compound  case  theory  average net Bader charge of 2 hafnium atoms at a distance of 3.3 Å from the defect centre [e]  Bader charge of one O atom 3.4 Å from the defect center [e]  Bader charge of one Hf atom 3.4 Å from the defect center [e]  average net Bader charge of 2 hafnium atoms at a distance of 3.6 Å from the defect centre [e]  Bader charge of one O atom 3.6 Å from the defect center [e]  average net Bader charge of 2 hafnium atoms at a distance of 3.9 Å from the defect centre [e]
monoclinic hafnium dioxide  osmium incorporated on the hafnium sublattice, q = -2  r2SCAN  2.63  -1.30  2.64  2.64  -1.29  2.62